First-principles data

* protolysis reaction RhCl(PF3)2(g) + CH3CH(CH3)OH(g) → Rh(CH3CH(CH3)O)(PF3)2(g) + HCl(g): ωB97X-D3(BJ) newly formed Rh–O bond distance in product 1 1.96 Å, Rh-O Mayer BO (bond formed, product 1) 0.68, q_Hirshfeld(Rh) in product 1 0.13 e, new H–Cl bond length in the second product 1.28 Å, MBO of the newly formed H–Cl bond in product 2 0.99